DFT results

[DFT-r2SCAN] InGaZnO4 (amorphous, quench rate = 3 K/ps), O atom (neighbours Ga at 1.87 Å (which has 4 O), Zn at 1.89 Å (4 O), Zn at 1.94 Å (4 O); 2.39 Å from the defect) at interstitial H (charge 0; as H on metal; nearest metals Zn at 1.8 Å, Ga at 2.2 Å, Zn at 2.4 Å, Zn at 2.6 Å and Ga at 2.7 Å) (remark: a learned potential made the glass; this form is never the stable one in HSE06): atomic s spin population ρ_s in the PAW sphere = 0.004 electrons, α minus β p-electron population in the atom's PAW sphere = 0.124 electrons